DFT results

[v2-sregTM] monoclinic Zr₃Ta₅C₈ in C2/m: electronic density of states near the Fermi level (within about 0.4 eV) = 0.274 states/eV per atom
[DFT-PBEsol] Heusler FeCo₂Ga, zinc-on-cobalt substitution (ZnCo), dopant: Zn, 12.5%: lattice parameter a = 5.679 Å, ⟨dNN⟩ (dopant site, 8-fold coordination) = 2.498 Å, atomic volume change ΔΩ/Ω0 = 2.285 %
[DFT-HSE06] trigonal Pb₂CdSeTe₂ in P3m1: calculated smallest valence-to-conduction band gap at the same k-point = 1.208 eV, direction-averaged hole mass mh (harmonic mean) = 0.538 m_0
[DFT-r2SCAN] cubic Cu₇Al in Fm3̄m, gallium-on-aluminum substitution (GaAl), 1 out of 4: substitution energy E_sub = 0.30 eV
[DFT-PBEsol] tetragonal Cs₂NiBr₅ in I4mm: calculated bandgap = 0.24 eV
[DFT-PBEsol] (101)-oriented tetragonal Nb₅Te₄ surface in I4/m, 3.4 Å thick: work function Φ = 4.25 eV
[DFT-PBEsol] trigonal CdCo₂F₆ in P3̄1m: elastic tensor component C44 = 38.96 GPa, highest spin moment of any atom = 2.619 Bohr magnetons, ν (Hill average) = 0.398, longitudinal sound velocity vl (polycrystalline) = 4.810 km s⁻¹, shear sound speed (polycrystalline) = 1.982 km s⁻¹, θD from elastic constants = 287.1 K
[rSCAN] (110)-oriented monoclinic Zn₂ZrF₈ surface in C2/m, 11.2 Å thick: calculated smallest valence-to-conduction band gap at the same k-point = 5.237 eV
[r²SCAN+D4] tetragonal Ag₉Zn₂Ga in P4/mmm: electronic density of states near the Fermi level (within about 0.4 eV) = 0.288 states/eV per atom
[OFR2] orthorhombic Ti₅Sb in Cmmm: calculated bandgap = 0.00 eV
[DFT-r2SCAN] tetragonal Mg₅CuZn₄ in P4/mmm, neutral magnesium-on-zinc antisite (MgZn) (14-fold site), 40-atom simulation cell: electronic density of states near the Fermi level (within about 0.4 eV) = 0.265 states/eV per atom
[DFT-PBEsol] In2AlAs2Sb in Cm, (010) surface, 6.5 Å film: surface energy γ = 0.58 J/m2
[rVV10] triclinic Ti₃Sn₆S₆P₂Se₁₀ in P1, short dopant–dopant distance: electronic density of states near the Fermi level (within about 0.4 eV) = 0.485 states/eV per atom, pair interaction energy E_int (negative values indicate attraction) = -0.003 eV
[DFT-PBEsol] IrSn in P-3m1: electronic density of states near the Fermi level (within about 0.4 eV) = 0.442 states/eV per atom
[DFT-r2SCAN] Mg3Zr4, (101) film, about 9 Å thick ({771} on the underlying cubic axes), with Cd for the outermost Mg: work function Φ = 3.45 eV
[HISS] (010)-oriented monoclinic Ba₃NF₃ surface in P2₁/m, 4.0 Å thick: calculated bandgap = 1.90 eV